Simulation summary

Compound  Space group  Method  Remark  ΔH<sub>f</sub> [eV/atom]
Sc6As2SeS3  C2  DFT (PBEsol)  -  -1.8
Mg<sub>2</sub>ZrAgAuGa<sub>2</sub>  P2/m  vdW-DF3-opt2  doubtful: it includes the strain energy of another functional's geometry  -0.4
lanthanum yttrium copper oxide La<sub>2</sub>YCu<sub>3</sub>O<sub>6</sub>  C2/m  SevenNet-0 (machine-learned potential)  -  -2.4
Fe<sub>2</sub>SN<sub>3</sub>  Pm  MACE-MPA-0 (machine-learned potential)  doubtful: it relaxed to a cell whose proportions differ from the given one's by over 8%  0.2
CdZnSi2As4  I-4  DFT (PBEsol)  -  -0.1
ordered AuAl<sub>0.5</sub>Ga<sub>0.5</sub>S<sub>2</sub>  I222  optB88-vdW  -  -0.7
W4MnCr7Ge2Si2  Fmm2  r2SCAN meta-GGA  -  0.1
WMoSi2  P4mm  r2SCAN+SOC  -  -0.3
LiZnCdGaSe<sub>4</sub>  I-4  HSE06 hybrid DFT  -  -0.9
copper niobium oxide CuNbO<sub>3</sub>  R-3  AM05  doubtful: it includes the strain energy of another functional's geometry  -2.0
ordered Ta<sub>0.25</sub>Nb<sub>0.75</sub>W  I4mm  PET-OMat-S (machine-learned potential)  -  0.0
Ca<sub>3</sub>Pt<sub>2</sub>In<sub>3</sub> intermetallic  P-62m  r2SCAN meta-GGA  -  -0.8